HfTi5W2Zn4 (I4/mmm) was studied in DFT-r2SCAN, where its density of states within about 0.4 eV of the Fermi level equals 0.803 states/eV per atom.